{"compound": "Zr3Ti2NbN6", "space_group": "P3m1", "method": "DFT (r2SCAN)", "N(E) within ~0.4 eV of EF [states/eV per atom]": 0.382}
{"compound": "MgZnO2", "space_group": "P-4m2", "system": "+1% biaxial strain in the (001) plane", "measured": "Mg0.5Zn0.5O (alloy): band gap 4.5 eV (film, metastable solid solution)", "method": "B3LYP", "computed energy gap [eV]": 3.88}